Simulation summary

## Mg_i in amorphous Mo2C, optimized from starting points in the largest free-volume pockets, avg. over sites
PBEsol on r²SCAN geometries results
remark: not checked against measurements; a learned potential made the glass
solution energy with bulk magnesium as the reference state: 1.77 eV

## titanium(III) nitride (TiN) (space group Fm-3m, cubic), Sb(Ti) defect, chemical potentials bounded by the elemental phases or spontaneous vacancy formation, competing compounds not considered
optB86b-vdW on r²SCAN geometries results
remark: not checked against measurements
solution energy of Sb under Ti-rich conditions, relative to bulk Sb: 7.22 eV
solution energy of Sb under N-rich conditions, relative to bulk Sb: 4.70 eV

## Ir_i in amorphous ZnSnO3, q = -1, midgap Fermi level, mean over the most stable site in each supercell
DD-PBE0 on r²SCAN geometries results
remark: not checked against measurements; a learned potential made the glass; charge or spin leaves the guest in some cells; an electronic state is unsure
solution energy with a gas-phase Ir atom as reference: -2.27 eV

## AlMo3 (space group Pm-3n, cubic), vanadium replacing molybdenum
RPBE on r²SCAN geometries results
remark: not checked against measurements
dissolution energy of V with elemental bulk V and Mo as reference states: -0.15 eV